Simulation summary

Ca:Hf0.5Zr0.5O2 in the antipolar Pbca phase, 3.12 cation% Ca, with compensating V_O on 1.56% of O sites, cell and ions relaxed to zero stress, single Zr16Hf15CaO63 SQS cell by r2SCAN+rVV10 (remark: not checked against measurements) => minimum pseudocubic lattice parameter 5.016 Å, intermediate pseudocubic lattice constant 5.088 Å, longest pseudocubic lattice constant 5.246 Å
gaseous CHF=CH, name: 2-fluorovinyl radical by binary-encounter-Bethe (BEB) theory on Hartree-Fock orbitals with an ωB97M-V threshold (remark: not checked against measurements) => total electron-impact ionization cross section Q_ion(100 eV) 4.95 Å², total electron-impact ionization cross section Q_ion(200 eV) 4.21 Å², total electron-impact ionization cross section Q_ion(500 eV) 2.62 Å², total electron-impact ionization cross section Q_ion(1000 eV) 1.63 Å²
perovskite SrTiO3 with 1 Ba for Sr in 4 formula units, (001) film clamped to the lattice of SrMoO3, space group Pm, pseudocubic axes a ≤ b by DFT (LDA) (remark: not checked against measurements; for one orientation of the dopants) => lattice parameter along the a axis 3.919 Å, b 3.919 Å, unit cell parameter c 3.850 Å, cell volume divided by the number of formula units 59.13 Å^3, average inter-octahedral bond angle at the shared anions 173.8 degrees
anation of [Al(H2O)6]³⁺ by C3H6NO2⁻ in aqueous medium to yield [Al(C3H7NO2)(OH)(H2O)4]²⁺ and H2O, ligand, in any protonation state: L-alaninate by PBE0-D3(BJ)/SMD//B3LYP-D4 with no outer waters (remark: the same calculation in ωB97M-V/SMD missed its lab check; the method's mean absolute error on like measurements is 8.8 log units) => log10 K_assoc at T = 25 °C 20.3
2×1 reconstruction of the clean Ge(001) surface, reaction GaCl3(g) → GaCl2* + Cl* (dissociative adsorption; the two halves go to opposite ends of two neighbouring dimers) at whichever two nearby dimer atoms give the lowest path (bare Ge and bare Ge), 2.56 nm² slab cell by r2SCAN+rVV10 => zero-point vibrational contribution to the activation energy out of the adsorbed precursor state 0.00 eV, ZPE correction to the transition state energy, referenced to the separated reactants 0.02 eV, ZPE shift of the initial-state adsorption energy (before reaction) 0.03 eV
HiPr-amd adsorbed on Co/Si-terminated CoSi(100), HiPr-amd: N,N'-diisopropylacetamidine by rev-vdW-DF2 (remark: this method missed its lab check) => adsorption energy E_ads (negative = bound) -1.94 eV, formation energy (gas-phase references: CH4, NH3, H2) 4.75 eV
TiN(100) (clean surface), reaction [C4H7O]* + RuCp2 → C5H5* + [C4H7O]Ru(C5H5)* (RuCp2 = bis(cyclopentadienyl)ruthenium) at a full inhibitor layer of butanal (bound by butanal → C4H7O* + ½ H2; 5.6 per nm²), supercell area 1.78 nm², p_gas = 10 Pa by transition-state theory on rev-vdW-DF2//r2SCAN+rVV10 (remark: not checked against measurements; from a constrained structure, not a true saddle; its electronic state is in doubt; the final products' energy is unknown; with estimated vibrations) => log10 of the net rate per site in s⁻¹ at 150 °C, ignoring competing reactions -62.7, log10 of the net rate per site in s⁻¹ at 250 °C, ignoring competing reactions -50.6, log10 of the net rate per site in s⁻¹ at 350 °C, ignoring competing reactions -42.4
Ti-substituted HfO2 with the tetragonal P42/nmc structure and an Ti cation fraction of 6.25%, epitaxially strained to the (001) plane of the polar phase at -3% biaxial strain, in its own lowest-energy orientation, single Hf30Ti2O64 SQS by DFT (LDA) (remark: not checked against measurements; the tetragonal cell is distorted, and is tetragonal only on average) => calculated band gap (counting any defect levels) 3.45 eV
interstitial H at the (112)[1-10] symmetric tilt grain boundary in C11b MoSi2, most stable interstitial site, one solute atom per 0.82 nm² by DFT-r2SCAN (remark: not checked against measurements) => E_seg relative to a bulk MoSi2 interstitial site (negative = bound) -0.95 eV
gaseous InF2I, name: difluoroiodoindium by PBE0-D3(BJ)//ωB97X-D3(BJ) (remark: not checked against measurements) => vertical ionization potential 10.63 eV, IE_ad 10.13 eV, adiabatic electron affinity Eea 2.43 eV
Si dangling bond (backed by three Si) with added H near the interface of HfO2/SiO2 on Si(001) (model 2), at a depth of 0.8 Å in Si, measured from interface 1 between its upper (001) face and SiO2 by HISS (remark: one site in one model; shallow levels aren't counted; a lower structure may be missing) => stable charge q for EV ≤ EF ≤ EC of Si 0.00 e
splitting of the Si–Cl bond in Si(SiH3)3–Cl (a cluster mimicking Si after halogen-based etching) on reaction with H3PO4 under aqueous conditions, associative attack at 1 molar etchant, with 3 more water molecules included explicitly by LC-ωPBE-D3(BJ)/SMD//B3LYP-D4 (remark: this method missed its lab check) => relative Gibbs energy of the pre-reactive complex (25 °C, separated reactants as zero) 26.0 kJ/mol, activation free energy from the separated reactants to the first transition state (Si–O bond formation) at 25 °C 29.3 kJ/mol, ΔG(INT) vs. separated reactants (adduct, 25 °C) 20.2 kJ/mol, free energy of the product complex with respect to the isolated reactants at 25 °C 18.3 kJ/mol
gas-phase reaction PPhCl2 → PCl2 + Ph by a collision-limit estimate on PBE0-D3(BJ) (remark: not checked against measurements) => log10 k∞ (s⁻¹), upper bound, 200 °C -16.3, log10 k∞ (s⁻¹), upper bound, 300 °C -10.0, log10 k∞ (s⁻¹), upper bound, 400 °C -5.7
stack of two oppositely oriented PtSe2 monolayers halfway between the AbC AcB and AbC BaC arrangements, under -4% biaxial strain, stacking listed bottom to top, anions in uppercase by r2SCAN+rVV10 (remark: not checked against measurements) => relative energy ΔE (reference: AbC AcB stacking) 17.54 meV per unit cell, vdW gap d_vdW (atomic plane to atomic plane) 3.272 Å
AlMe2Cl adsorbed on Si(100)-(2×1), with one NH2 and one H on each dimer, and every NH2 on the same side of the row, associative (non-dissociative) adsorption at 0.85 nm⁻² by r2SCAN+rVV10 => deformation energy of the substrate 0.28 eV, ΔE_def of the adsorbate 0.39 eV, adsorbate-surface interaction energy relative to the deformed fragments -2.29 eV, nonlocal vdW term of the adsorption energy -0.29 eV
gas-phase reaction MoO2(NEtMe)2 → MoO2(NEtMe) + NEtMe by ωB97M(2)//PBE0-D3(BJ) (remark: not checked against measurements) => bond dissociation enthalpy at 298 K 330.1 kJ/mol
Ru adatom on bcc W(110), one per surface cell, slab supercell with a 114 Å² surface area per side by r2SCAN + Boltzmann transport (remark: this method missed its lab check) => 1 − p, with p the Fuchs specularity parameter (0 for specular reflection) 0.295, resistivity size-effect coefficient per surface, Δρ × t, thick-film limit, average over current directions 4.29 μΩ cm nm, Δρ·d per surface, thick-film limit, I ∥ [001] 5.16 μΩ cm nm, Δρ·d per surface, thick-film limit, I ∥ [1-10] 3.42 μΩ cm nm, diffuse electron scattering cross section per defect 28.9 Å², Δ(ρt)/nd with nd in nm⁻² (clean surface as reference) 4.20 μΩ cm nm
ZrO2:Y (Pca2₁, 6.25% cation-site substitution, 1.56% of O sites vacant for charge balance), (111) film with εxx = εyy = +1% in the film plane, one quasirandom Zr30Y2O63 supercell, monodomain, index 1 for the long axis, index 3 for the polarization direction relative to fluorite by DFT (LDA) (remark: not checked against measurements) => e33 piezoelectric coefficient -1.36 C/m2, e31 piezoelectric coefficient -0.79 C/m2, e32 piezoelectric coefficient -1.56 C/m2, e15 piezoelectric coefficient -0.09 C/m2, e24 piezoelectric coefficient 0.82 C/m2
amorphous HfO2 with 6.7 OH per nm², reaction O-H* + HfI4 → O-HfI3* + HI at a full inhibitor layer of trimethoxy(propyl)silane (bound by Si(nPr)(OMe)3 + H* → SiC5H13O2* + CH4O; 2.5 per nm²), less one molecule per cell,, 1.19 nm² cell by rev-vdW-DF2//r2SCAN+rVV10 (remark: not checked against measurements; one patch of a glass that a learned potential made) => reaction energy from the separated reactants to the separated products -0.39 eV
appearance of O⁺ from gaseous SeO2Br2 under electron impact (co-products: SeOBr2 + 2 e⁻) by B2GP-PLYP-D3(BJ)//ωB97X-D3(BJ) (remark: not checked against measurements) => thermodynamic threshold (T = 0 K) 15.84 eV
InGaZnO4 in a low-density amorphous state at 5.53 g/cm³, O atom (bonded to 1 In and 2 Ga; 3.33 Å from the defect) at an O vacancy holding one H (charge -1; as H on metal; the missing O was bonded to 2 In and 1 Zn; nearest metals Zn at 1.7 Å, In at 1.7 Å, In at 2.3 Å, Zn at 3.2 Å and In at 3.3 Å) by HSE06 on r2SCAN geometries (remark: such values missed their lab check; a learned potential made the glass; metals trap two of the electrons, and in HSE06 such forms are almost never as stable as charge +1) => ¹⁷O quadrupolar coupling constant C_Q 5.75 MHz
a-In–Ga–Zn–O with cation ratio In:Ga:Zn = 5:1:3, O atom (neighbours Ga at 1.84 Å (which has 4 O), In at 2.18 Å (6 O), In at 2.20 Å (6 O), Zn at 2.21 Å (4 O)), quenched sample no. 1, free of defects by DFT-r2SCAN (remark: not checked against measurements; a learned potential made the glass) => initial-state contribution to the O 1s binding energy shift from the average over O atoms in the defect-free film 0.45 eV
trisilicon tetranitride, N PKA, β-Si3N4 structure type, one 15.7 eV recoil event along [-0.17 -0.01 0.19 -1] from a site on a threefold rotation axis with 3-fold silicon coordination, directed 70° away from a bonded neighbour, nitrogen atom 3.8 Å ahead lying 1.2 Å off the initial line of flight, 182-atom supercell at 0 K by r2SCAN molecular dynamics => instantaneous KE of the primary recoil (t = 2.29 fs) 14.69 eV, instantaneous KE of the primary recoil (t = 3.83 fs) 13.35 eV, instantaneous KE of the primary recoil (t = 5.4 fs) 11.77 eV, instantaneous KE of the primary recoil (t = 7.89 fs) 9.01 eV, instantaneous KE of the primary recoil (t = 11.66 fs) 4.82 eV, instantaneous KE of the primary recoil (t = 18.05 fs) 1.54 eV
a-TiO2, reaction Ti-O + HF → Ti-F + H-O of one molecule with one Ti-O bond, single typical site: bond length 2.17 Å, Ti under attack with 6 O neighbors, departing O with 3 Ti neighbors and angles to the bond of 102° and 112° by r2SCAN+rVV10 (remark: a learned potential made the glass; other bonds change too; the molecule splits at another bond first; the attacked bond doesn't fully break) => zero-point energy correction to the reaction energy (relative to the free gas and the empty glass) 0.12 eV
ZrO2:Al (12.5 cat%) in the monoclinic P21/c phase with compensating V_O on 3.12% of sites, cell and ions relaxed to zero stress, single Zr28Al4O62 SQS cell by r2SCAN+rVV10 => effective coordination number of aluminum 5.3, average length of bonds to Al 1.915 Å, effective coordination number of zirconium 6.5, average length of bonds to Zr 2.128 Å, effective coordination number of oxygen 3.2, average length of bonds to O 2.096 Å
neutral H atom interacting with a neutral B atom in vacuum, lowest-lying state found, unrestricted orbitals by scalar-relativistic LDA (remark: unlike r2SCAN's) => net number of unpaired electrons at 0.2 Å 0.00
adsorbate-free Ir(111), intact adsorbed SO2, coverage 0.98 × 10¹⁴ cm⁻² by r2SCAN on r2SCAN+rVV10 geometries => work function of the adsorbate-covered surface 6.12 eV
the gas-phase reaction SnMe3(NEt2) → SnMe3 + NEt2 by ωB97M-V//PBE0-D3(BJ) (remark: not checked against measurements) => bond dissociation enthalpy at 298 K 263.3 kJ/mol, Gibbs free energy change of the reaction at 298 K and 1 bar 208 kJ/mol, Gibbs free energy change of the reaction at 500 K and 1 bar 169 kJ/mol, Gibbs free energy change of the reaction at 700 K and 1 bar 131 kJ/mol
aqueous conversion of [CoCl(OH)(H2O)4]⁺ (octahedral, singlet) to [CoCl(OH)(H2O)4]⁺ (octahedral, quintet) by ωB97M-V/SMD//B3LYP-D4 with no outer waters (remark: not checked against measurements; a closed shell was kept, though an open one is lower; a species may have a lower form) => standard free energy change ΔG° at 25 °C 8.5 kJ/mol
Si-substituted rutile TiO2 (1 Si_Ti per 8-f.u. cell), coherent (110) film at -2% biaxial strain, one C2/m domain, ideal rutile axes chosen so that a ≤ b, 0 K, strain held constant by r2SCAN+rVV10 with PBEsol's Born charges and ε∞ (remark: this method missed its lab check; for one orientation of the dopants; undoped rutile TiO2 comes out much too soft) => static relative permittivity εr (lowest principal value) 39.1, second-largest eigenvalue of the total (electronic + ionic) dielectric tensor 55.2, maximum principal static relative permittivity 66.3
the gas-phase protolysis SiCl4 + H2O2 → SiCl3OOH + HCl by PBE0-D3(BJ)//ωB97X-D3(BJ) (remark: the same calculation in ωB97M-V missed its lab check on activation energies) => ΔH‡ (298 K, singlet path, vs. separated reactants) 91.4 kJ/mol
amorphous ternary oxide containing gallium and zinc in a mole ratio of 5 to 1, O atom (bonded to 3 Ga; 3.92 Å from the defect) at interstitial H (charge -1; as a hydroxyl; nearest metals Ga at 2.6 Å, Zn at 2.7 Å, Ga at 3.1 Å, Ga at 3.2 Å and Ga at 3.3 Å) by HSE06 on r2SCAN geometries (remark: such values missed their lab check; a learned potential made the glass; metals trap two of the electrons, and in HSE06 such forms are almost never as stable as charge +1; includes a lasting rearrangement of the glass) => ¹⁷O quadrupolar coupling constant C_Q 3.93 MHz